compound; space group; system; functional; remark; formation energy [eV/atom]
IrAl₅Cu; P6̄m2; -; SevenNet-0 (machine-learned potential); -; -0.28
HoFe6Co6C6; R-3m; -; GGA-PBE; -; 0.02
W4N3; I4/mmm; -; GGA-PBEsol; -; -0.10
PrFe₆Si₆; P6/mmm; -; GGA-PBE; -; -0.39
CoAsP; Pbca; -; GGA-PBE; -; -0.44
ordered Ga₀.₅Al₀.₅P; Cm; Cm-ordered, unlike-pair fraction 56%; LAK; doubtful: it includes the strain energy of another functional's geometry; -0.66
Li6CdIn5; P3m1; -; rSCAN; doubtful: it includes the strain energy of another functional's geometry; -0.36
CsLaBi; I4/mmm; -; GGA-PBE; -; -0.56
Ca₂HfSnO₆; Amm2; -; GGA-PBE; -; -2.66
monoclinic GaAlO3; C2/m; -; GGA-PBEsol; doubtful: it includes the strain energy of another functional's geometry; -2.46
ordered GeS₀.₅Se₀.₅; Pmm2; -; PET-OMAD-S (machine-learned potential); -; -0.26
YScInN₃; Cm; -; r2SCAN meta-GGA; -; -1.35
Na₄SrSe₂F₂; P4/mmm; -; PBEsol+D3(BJ); doubtful: it includes the strain energy of another functional's geometry; -1.72
CrRu3Si4; R3; -; GGA-PBE; doubtful: it includes the strain energy of another functional's geometry; -0.53
TaWO4; Cmmm; -; GGA-PBEsol; -; -2.29
ZrHf3Si4; Pmmm; -; GGA-PBEsol; -; -0.57